First-principles data

We ran optB88-vdW on Pd5SnP (P4/mmm) and found that its density of states within about 0.2 eV of the Fermi level is 0.463 states/eV per atom.

We ran OFR2 on AgPdO2 (Pmmm) and found that its density of states within about 0.2 eV of the Fermi level is 0.424 states/eV per atom and its mean Fermi velocity is 3.291 10⁵ m/s.

When Ba2HfTaO6 (P4/mmm) is calculated with r2SCAN meta-GGA, the density of states within about 0.2 eV of the Fermi level is 0.241 states/eV per atom.

We ran mBEEF on Cu1 N1 V2 Zr1 (P4/mmm, no. 123) (lattice fixed to that of ZrTi2CuN) and found that its density of states within about 0.2 eV of the Fermi level is 0.685 states/eV per atom.

We ran WC on A15 trimolybdenum silicide (remark: doubtful) and found that its density of states within about 0.2 eV of the Fermi level is 0.499 states/eV per atom.

When hcp cadmium (-2.25% [11-20] uniaxial strain, lateral dimensions fixed) is calculated with HSE06 hybrid DFT, the density of states within about 0.2 eV of the Fermi level is 0.246 states/eV per atom.

We ran AM05 on Ni1 Ru1 Sc2 (P4/mmm, no. 123) and found that its density of states within about 0.2 eV of the Fermi level is 0.415 states/eV per atom.

When B2 VRu (under biaxial strain of -1% in the (111) plane) is calculated with HSE06 hybrid DFT, the density of states within about 0.2 eV of the Fermi level is 1.174 states/eV per atom, the mean Fermi velocity is 4.050 10⁵ m/s, the energy relative to the unstrained cell is 1.779 meV/atom and the mean in-plane stress, positive in tension is -3.333 GPa.

When MgScCu4 (F-43m) is calculated with MS-B86bl, the density of states within about 0.2 eV of the Fermi level is 0.505 states/eV per atom.

When Zn1 Zr3 (P6_3/mmc, no. 194) is calculated with r2SCAN meta-GGA (remark: doubtful: the average over energy may be far from the value at the Fermi level itself, and can even change the other way), the density of states within about 0.2 eV of the Fermi level is 1.172 states/eV per atom.

When Pt1 W1 (Pmma, no. 51) is calculated with LAK (remark: doubtful: the average over energy may be far from the value at the Fermi level itself, and can even change the other way), the density of states within about 0.2 eV of the Fermi level is 0.537 states/eV per atom.

When Cd1 Sn1 Te2 (R-3m, no. 166) (lattice fixed to that of PbSnTe2) is calculated with HSE06 hybrid DFT, the density of states within about 0.2 eV of the Fermi level is 0.064 states/eV per atom.

When PtTe2 (P-3m1) (-2.4% biaxial strain in the (0001) plane, other dimensions held) is calculated with r2SCAN meta-GGA, the density of states within about 0.2 eV of the Fermi level is 0.384 states/eV per atom, the mean Fermi velocity is 5.409 10⁵ m/s, the energy relative to the unstrained cell is 19.80 meV/atom and the mean in-plane stress, positive in tension is -5.290 GPa.

When Cr2 Ti1 (Fd-3m, no. 227) (under biaxial strain of -3% in the (001) plane) is calculated with GGA-PBEsol, the density of states within about 0.2 eV of the Fermi level is 0.544 states/eV per atom, the energy relative to the unstrained cell is 23.79 meV/atom and the mean in-plane stress, positive in tension is -10.08 GPa.

We ran AM05+SOC on Al3 Co2 (I4/mmm, no. 139) and found that its density of states within about 0.2 eV of the Fermi level is 0.518 states/eV per atom, its largest spin moment on one atom is 0.500 μB and its largest orbital moment on one atom, in size is 0.024 μB.

We ran r2SCAN meta-GGA on SrYAl4 (I-4m2) and found that its density of states within about 0.2 eV of the Fermi level is 0.620 states/eV per atom.